According to HSE03, In5P2Sb3(100) (space group No. 44) (4.4 Å thick film) has an electron affinity χ of 3.50 eV.
At the LDA level, TiN(001) (6.3 Å thick film) shows a vacuum work function of 3.24 eV. Measurements on TiN (Fm-3m) find a work function of 3.75 eV.